Simulation summary

DFT (r2SCAN) predicts that Cu1 Fe1 in P4/mmm, tetragonal has a crystal density of 8.40 g/cm^3, an energy above the lowest-energy combination of other phases of 130 meV per atom, a cohesive energy per atom of 4.15 eV/atom and a total density of states (TDOS) at E_F of 0.53 per eV per atom.